| formula | space group | case | theory | remark | A_iso(⁵⁵Mn) [MHz] | axial hyperfine constant b(⁵⁵Mn) (A∥ = A_iso + 2b) [MHz] |
|---|---|---|---|---|---|---|
| zircon-type HfSiO4 | - | Mn substituting for Hf (Mn_Hf), charge -1, spin 2, about C2v symmetry, nucleus: Mn with 6 O at 1.97 to 2.22 Å, part of the defect and with the most spin | r2SCAN on HSE06 geometries | transition-metal guests' couplings missed their lab check; the orbital term is left out, and may be large | -132 | -30.1 |
| sinoite (Si2N2O) | - | Mn substituting for Si (Mn_Si), charge 0, spin 3/2, about C1 symmetry, nucleus: Mn with 1 O at 1.77 Å and 3 N at 1.81 to 1.84 Å, part of the defect and with the most spin | DD-PBE0 on HSE06 geometries | transition-metal guests' couplings missed their lab check; the orbital term is left out, and may be large | -103 | -20.4 |
| beta-Ga2O3 | C2/m | Mn on Ga's site, charge -1, spin 5/2, on the Ga site with 6 O at a mean 2.00 Å, about Cs symmetry, nucleus: Mn with 6 O at 2.06 to 2.25 Å, part of the defect and with the most spin | PBEsol on HSE06 geometries | transition-metal guests' couplings missed their lab check; the orbital term is left out, and may be large | -129 | -0.14 |